SrAu2Bi2 (space group P21/m) by DFT-PBE => current spin polarization P (majority minus minority) 0.0 %, ω$_p$,mid/ω$_p$,min 2.2
monoclinic Ac$_3$Au$_4$Ba (space group Pm) by r2SCAN+rVV10 => current spin polarization P (majority minus minority) 0.0 %, v$_F$ (rms) 3.50 10⁵ m/s, minimum plasma frequency over all directions 2.86 eV, resistivity–MFP product 20.9 10⁻¹⁶ Ω m², (ρλ)_min (best transport axis) 19.7 10⁻¹⁶ Ω m², resistivity × electron MFP, worst axis 22.9 10⁻¹⁶ Ω m²
rhombohedral Si$_3$Te$_2$Th$_4$ (space group R-3m) by DFT-r2SCAN => current spin polarization P (majority minus minority) 0.0 %, minimum plasma frequency over all directions 1.44 eV, ħω_p (largest principal component) 3.85 eV, resistivity–MFP product 24.4 10⁻¹⁶ Ω m², (ρλ)_min (best transport axis) 17.9 10⁻¹⁶ Ω m², resistivity × electron MFP, worst axis 90.8 10⁻¹⁶ Ω m²
orthorhombic AsIn$_2$Y$_5$ (space group Cmcm) by DFT-r2SCAN => current spin polarization P (majority minus minority) 0.0 %, minimum plasma frequency over all directions 0.77 eV, ħω_p (largest principal component) 1.61 eV, resistivity–MFP product 64.5 10⁻¹⁶ Ω m², (ρλ)_min (best transport axis) 39.1 10⁻¹⁶ Ω m², resistivity × electron MFP, worst axis 125.5 10⁻¹⁶ Ω m²
CaNbO3 (space group Imma) by DFT-r2SCAN => current spin polarization P (majority minus minority) 3 %, minimum plasma frequency over all directions 3.97 eV, ħω_p (largest principal component) 4.37 eV, resistivity–MFP product 14.5 10⁻¹⁶ Ω m², (ρλ)_min (best transport axis) 13.5 10⁻¹⁶ Ω m², resistivity × electron MFP, worst axis 15.4 10⁻¹⁶ Ω m²
orthorhombic CuSi$_4$Zr$_2$ (space group Cmcm) by DFT-r2SCAN => current spin polarization P (majority minus minority) 0.0 %, minimum plasma frequency over all directions 2.13 eV, ħω_p (largest principal component) 3.97 eV, resistivity–MFP product 24.2 10⁻¹⁶ Ω m², (ρλ)_min (best transport axis) 17.6 10⁻¹⁶ Ω m², resistivity × electron MFP, worst axis 51.7 10⁻¹⁶ Ω m²
cubic zirconium dodecaboride (ZrB$_{12}$) (space group Fm-3m) by DFT-PBEsol => current spin polarization P (majority minus minority) 0.0 %
UIr3B2 (space group P6/mmm) by DFT-r2SCAN => current spin polarization P (majority minus minority) 0.0 %, minimum plasma frequency over all directions 2.26 eV, ħω_p (largest principal component) 5.89 eV, resistivity–MFP product 17.8 10⁻¹⁶ Ω m², (ρλ)_min (best transport axis) 7.8 10⁻¹⁶ Ω m², resistivity × electron MFP, worst axis 48.9 10⁻¹⁶ Ω m²
tetragonal Al$_5$Ni$_2$Sc (space group I4/mmm) by DFT-r2SCAN => current spin polarization P (majority minus minority) 0.0 %
monoclinic B$_2$La$_6$N$_7$ (space group C2/m) by r2SCAN+rVV10 => current spin polarization P (majority minus minority) 0.0 %, v$_F$ (rms) 3.99 10⁵ m/s, minimum plasma frequency over all directions 0.59 eV, resistivity–MFP product 92.0 10⁻¹⁶ Ω m², (ρλ)_min (best transport axis) 40.3 10⁻¹⁶ Ω m², resistivity × electron MFP, worst axis 466.5 10⁻¹⁶ Ω m²
tetragonal Ni$_2$ScSi$_2$ (space group I4/mmm) by DFT-r2SCAN => current spin polarization P (majority minus minority) 0.0 %, minimum plasma frequency over all directions 4.42 eV, ħω_p (largest principal component) 6.16 eV, resistivity–MFP product 9.2 10⁻¹⁶ Ω m², (ρλ)_min (best transport axis) 6.6 10⁻¹⁶ Ω m², resistivity × electron MFP, worst axis 11.4 10⁻¹⁶ Ω m²
monoclinic Co$_2$GeSi (space group P2$_1$) by DFT-r2SCAN => current spin polarization P (majority minus minority) 0.0 %, minimum plasma frequency over all directions 0.91 eV, ħω_p (largest principal component) 0.95 eV, resistivity–MFP product 94.2 10⁻¹⁶ Ω m², (ρλ)_min (best transport axis) 88.2 10⁻¹⁶ Ω m², resistivity × electron MFP, worst axis 101.7 10⁻¹⁶ Ω m²
orthorhombic Al$_3$Pd$_5$ (space group Pbam) by DFT-r2SCAN => current spin polarization P (majority minus minority) 0.0 %, minimum plasma frequency over all directions 3.47 eV, ħω_p (largest principal component) 4.08 eV, resistivity–MFP product 17.6 10⁻¹⁶ Ω m², (ρλ)_min (best transport axis) 15.2 10⁻¹⁶ Ω m², resistivity × electron MFP, worst axis 20.5 10⁻¹⁶ Ω m²
tetragonal CsGe$_3$Pt$_4$ (space group P4/mmm) by r2SCAN+rVV10 => current spin polarization P (majority minus minority) 0.0 %, v$_F$ (rms) 4.72 10⁵ m/s, minimum plasma frequency over all directions 2.25 eV, resistivity–MFP product 20.7 10⁻¹⁶ Ω m², (ρλ)_min (best transport axis) 16.9 10⁻¹⁶ Ω m², resistivity × electron MFP, worst axis 38.4 10⁻¹⁶ Ω m²
Nb2BN (space group Cmcm) by DFT-r2SCAN => current spin polarization P (majority minus minority) 0.0 %, minimum plasma frequency over all directions 3.06 eV, ħω_p (largest principal component) 5.58 eV, resistivity–MFP product 14.8 10⁻¹⁶ Ω m², (ρλ)_min (best transport axis) 11.3 10⁻¹⁶ Ω m², resistivity × electron MFP, worst axis 28.3 10⁻¹⁶ Ω m²
tetragonal Pt$_2$Si$_2$Th (space group P4/nmm) by DFT-r2SCAN => current spin polarization P (majority minus minority) 0.0 %, minimum plasma frequency over all directions 2.27 eV, ħω_p (largest principal component) 4.71 eV, resistivity–MFP product 19.0 10⁻¹⁶ Ω m², (ρλ)_min (best transport axis) 14.1 10⁻¹⁶ Ω m², resistivity × electron MFP, worst axis 62.5 10⁻¹⁶ Ω m²